compound, space group, system, functional, remark, result
monoclinic HfO2, -, "N(i)–N(i) pair, in its lowest form at each charge", r2SCAN, not checked against measurements, "lowest principal value of the elastic dipole (positive if it expands the crystal) (charge +4, Fermi level at the valence band top) 11.1 eV; middle principal value of the elastic dipole (positive if it expands the crystal) (charge +4, Fermi level at the valence band top) 14.9 eV; highest principal value of the elastic dipole (positive if it expands the crystal) (charge +4, Fermi level at the valence band top) 25.5 eV"
wurtzite BeO, -, "Li(Be), in its lowest form at each charge", HSEsol, not checked against measurements, "lowest principal value of the elastic dipole (positive if it expands the crystal) (charge -1, Fermi level at the valence band top) 2.0 eV; middle principal value of the elastic dipole (positive if it expands the crystal) (charge -1, Fermi level at the valence band top) 9.8 eV; highest principal value of the elastic dipole (positive if it expands the crystal) (charge -1, Fermi level at the valence band top) 9.8 eV"
diamond cubic Si, -, "Be(Si), in its lowest form at each charge", DD-r²SCAN, the spin is unsure, lowest principal value of the elastic dipole (positive if it expands the crystal) (charge 0) -6.2 eV; middle principal value of the elastic dipole (positive if it expands the crystal) (charge 0) -6.2 eV; highest principal value of the elastic dipole (positive if it expands the crystal) (charge 0) 1.6 eV
zinc-blende Si0.5Ge0.5, F-43m, "O(i)–O(i) pair, an ordered alloy, in its lowest form at each charge", r2SCAN, not checked against measurements, lowest principal value of the elastic dipole (positive if it expands the crystal) (charge 0) 4.9 eV; middle principal value of the elastic dipole (positive if it expands the crystal) (charge 0) 10.8 eV; highest principal value of the elastic dipole (positive if it expands the crystal) (charge 0) 16.9 eV
indium gallium zinc oxide (InGaZnO4), P2/m, "W(Ga), with its cations ordered, in its lowest form at each charge", DD-r²SCAN, the supercell may bias an open shell's anisotropy; not checked against measurements, "lowest principal value of the elastic dipole (positive if it expands the crystal) (charge +1, Fermi level at the valence band top) 6.4 eV; middle principal value of the elastic dipole (positive if it expands the crystal) (charge +1, Fermi level at the valence band top) 6.9 eV; highest principal value of the elastic dipole (positive if it expands the crystal) (charge +1, Fermi level at the valence band top) 13.8 eV"
α-Al2O3, -, "Mg(Al)–V(O) pair, in its lowest form at each charge", HSE06, not checked against measurements, "lowest principal value of the elastic dipole (positive if it expands the crystal) (charge -1, Fermi level at the valence band top) -1.1 eV; middle principal value of the elastic dipole (positive if it expands the crystal) (charge -1, Fermi level at the valence band top) 7.4 eV; highest principal value of the elastic dipole (positive if it expands the crystal) (charge -1, Fermi level at the valence band top) 9.1 eV"
quartz (SiO2), P3_221, "C(O)–H(i) pair, in its lowest form at each charge", HSE06, not checked against measurements, "lowest principal value of the elastic dipole (positive if it expands the crystal) (charge -1, Fermi level at the valence band top) -0.5 eV; middle principal value of the elastic dipole (positive if it expands the crystal) (charge -1, Fermi level at the valence band top) 1.1 eV; highest principal value of the elastic dipole (positive if it expands the crystal) (charge -1, Fermi level at the valence band top) 7.6 eV"
wurtzite AlN, -, "Mo(Al), in its lowest form at each charge", HSE06, the spin is unsure; not checked against measurements, lowest principal value of the elastic dipole (positive if it expands the crystal) (charge 0) 2.0 eV; middle principal value of the elastic dipole (positive if it expands the crystal) (charge 0) 9.0 eV; highest principal value of the elastic dipole (positive if it expands the crystal) (charge 0) 11.3 eV